## ScAlN2 (space group P3m1)
MACE-MPA-0 (machine-learned potential) results
elastic constant C44: 50.17 GPa
Poisson's ratio (Hill average): 0.340
longitudinal speed of sound in a polycrystal: 8.487 km/s
transverse speed of sound in a polycrystal: 4.176 km/s
elastic Debye temperature: 601.6 K

## cesium lithium iron bromide Cs4LiFeBr8 (space group P4/mmm)
GGA-PBE results
magnetic moment: 0.20 μB per atom

## SiGe7 (space group P-43m)
GGA-PBE results
remark: doubtful: the k-mesh, or the interpolation on it, may be too coarse
Vickers hardness (empirical estimate): 4.812 GPa
longitudinal speed of sound in a polycrystal: 4.525 km/s
transverse speed of sound in a polycrystal: 2.590 km/s
elastic Debye temperature: 299.4 K

## B2 ZnY (space group Pm-3m)
optB86b-vdW results
density of states within about 0.2 eV of the Fermi level: 1.146 states/eV per atom
mean Fermi velocity: 2.940 10⁵ m/s

## Cd8SSeTe6 (space group Pmm2), +0.5% (100) biaxial strain
GGA-PBE results
computed band gap: 0.41 eV

## strontium zirconium iron oxide Sr2ZrFeO6 (space group Fm-3m)
SevenNet-l3i5 (machine-learned potential) results
volume: 13.3 Å³ per atom

## hafnium tungsten oxide HfWO4 (space group C2/m)
MACE-MPA-0 (machine-learned potential) results
remark: doubtful: it relaxed to a cell whose proportions differ from the given one's by over 8%; without LO-TO splitting
highest zone-center phonon: 620 cm⁻¹

## In2PSb (space group P3m1)
GGA-PBEsol results
lowest optical phonon at the zone centre (negative if imaginary): 32.44 cm⁻¹